{"formula": "NaTlO₂", "sg": "R-3m", "xc": "r²SCAN", "pressure derivative of the average refractive index (dn/dP) [10⁻³ per GPa]": -4.20, "max. stress optical coefficient (SOC) [per TPa]": 9.26, "maximum M_2 (longitudinal acoustic mode) [10⁻¹⁵ s³/kg]": 8.70}